First-principles data

* K2Zn3SnP4 in Cm: r²SCAN+rVV10 density 3.81 g/cm³, energy above competing phases 7 meV/atom, cohesive energy 2.90 eV/atom
* indium chloride (InCl3) in P6_3/mmc: r²SCAN+rVV10 density 3.10 g/cm³, energy above competing phases 162 meV/atom, cohesive energy 2.94 eV/atom; vs experiment: InCl3 (C2/m): density = 3.46 g/cm³ (298 K), cohesive energy = 2.92 eV per atom (heats of formation)
* SrZrO3 in Pnma: r2SCAN density 5.42 g/cm³, energy above competing phases -38 meV/atom, cohesive energy 6.78 eV/atom; vs experiment: density = 5.458 g/cm³ (perovskite, from unit-cell volume)
* vanadium molybdenum oxide (VMo2O6) in Pmn2_1: r²SCAN+U density 5.69 g/cm³, states at Fermi level 0.037 per eV per atom
* Ti3Ni4Ga2 intermetallic in P-3m1: r2SCAN density 7.44 g/cm³, energy above competing phases 35 meV/atom, cohesive energy 4.76 eV/atom, states at Fermi level 0.71 per eV per atom
* LaScGe3 in P63/mmc: r2SCAN density 5.99 g/cm³, energy above competing phases 28 meV/atom, cohesive energy 4.71 eV/atom, states at Fermi level 0.51 per eV per atom
* niobium germanide (Nb3Ge2) in P4/mbm: r2SCAN density 8.41 g/cm³, energy above competing phases 42 meV/atom, cohesive energy 5.89 eV/atom, states at Fermi level 0.61 per eV per atom
* Mg3Rh3Bi intermetallic in R-3m: r2SCAN density 7.92 g/cm³, energy above competing phases 41 meV/atom, cohesive energy 3.81 eV/atom, states at Fermi level 0.49 per eV per atom
* yttrium indium nitride (Y7In3N2) in Cmmm: r2SCAN density 5.93 g/cm³, energy above competing phases 39 meV/atom, cohesive energy 4.85 eV/atom, states at Fermi level 0.39 per eV per atom
* zirconium nitride (Zr3N2) in R-3c: PBEsol density 7.11 g/cm³, energy above competing phases 31 meV/atom, states at Fermi level 0.40 per eV per atom
* gold bismuth antimonide (Au2Bi3Sb) in R-3: r²SCAN+rVV10 density 11.68 g/cm³, energy above competing phases 10 meV/atom, cohesive energy 3.02 eV/atom, states at Fermi level 0.44 per eV per atom
* stannite CuZn2GaSe4: r²SCAN+rVV10 density 5.48 g/cm³, energy above competing phases 4 meV/atom, cohesive energy 3.36 eV/atom
* strontium iridium oxide (Sr4Ir6O19) in I23: r2SCAN density 7.53 g/cm³, energy above competing phases -16 meV/atom, cohesive energy 5.14 eV/atom, states at Fermi level 0.20 per eV per atom
* SrGeO2 in Pmmn: r²SCAN+rVV10 density 4.19 g/cm³, energy above competing phases 178 meV/atom, cohesive energy 5.20 eV/atom
* Tl4As2S5 in Cm: r²SCAN+rVV10 density 6.32 g/cm³, cohesive energy 3.14 eV/atom
* calcium gallium sulfide (CaGa2S4) in Cccm: r2SCAN density 3.29 g/cm³, energy above competing phases 18 meV/atom, cohesive energy 4.10 eV/atom
* AgSbTe in Pnma: r2SCAN density 5.93 g/cm³, energy above competing phases 25 meV/atom, cohesive energy 2.62 eV/atom
* Hg3SeS2 in Cc: r²SCAN+rVV10 density 7.73 g/cm³, energy above competing phases 38 meV/atom, cohesive energy 2.05 eV/atom
* strontium bismuth sulfide (Sr4Bi2S) in I4/mmm: r²SCAN+rVV10 density 5.07 g/cm³, energy above competing phases 77 meV/atom, cohesive energy 3.70 eV/atom
* HfRuBi intermetallic in F-43m: r2SCAN density 12.39 g/cm³, energy above competing phases 298 meV/atom, cohesive energy 5.26 eV/atom, states at Fermi level 1.09 per eV per atom
* Ca2Ni3O8 in C2/m: r²SCAN+rVV10 density 4.48 g/cm³, energy above competing phases -13 meV/atom, cohesive energy 4.95 eV/atom
* scandium iridium antimonide (ScIrSb) in F-43m: r2SCAN density 9.49 g/cm³, energy above competing phases -81 meV/atom, cohesive energy 5.52 eV/atom, states at Fermi level 0.82 per eV per atom
* TaHSe in R-3m: rev-vdW-DF2 density 9.92 g/cm³, energy above competing phases 88 meV/atom, states at Fermi level 0.41 per eV per atom
* cadmium zinc sulfide (Cd2Zn3S5) in R3m: r²SCAN+rVV10 density 4.49 g/cm³, energy above competing phases 31 meV/atom, cohesive energy 3.16 eV/atom
* iron nickel silicide (Fe64NiSi63) in Pm-3m: PBEsol density 6.89 g/cm³, energy above competing phases 9 meV/atom, states at Fermi level 0.19 per eV per atom
* terbium mercury selenide (Tb6HgSe4) in C2/m: r²SCAN+rVV10 density 8.52 g/cm³, energy above competing phases 61 meV/atom, states at Fermi level 0.45 per eV per atom
* strontium tantalum oxide (Sr5Ta4O15) in P-3c1: r2SCAN density 7.26 g/cm³, energy above competing phases 13 meV/atom, cohesive energy 6.79 eV/atom
* MgPd2Ag in I4/mmm: PBEsol density 9.26 g/cm³, energy above competing phases -11 meV/atom, states at Fermi level 0.29 per eV per atom
* platinum tin selenide (PtSnSe) in P2_13: r²SCAN+rVV10 density 10.45 g/cm³, energy above competing phases 7 meV/atom, cohesive energy 4.70 eV/atom
* Ca2Pd5Au12 intermetallic in R-3m: r2SCAN density 13.89 g/cm³, energy above competing phases 30 meV/atom, cohesive energy 3.77 eV/atom, states at Fermi level 0.31 per eV per atom
* cubic Ta2N3: r2SCAN density 11.55 g/cm³, energy above competing phases 122 meV/atom, cohesive energy 7.22 eV/atom, states at Fermi level 0.58 per eV per atom
* calcium copper tin sulfide (Ca7Cu16SnS16) in P-3m1: r²SCANh density 4.63 g/cm³, energy above competing phases 17 meV/atom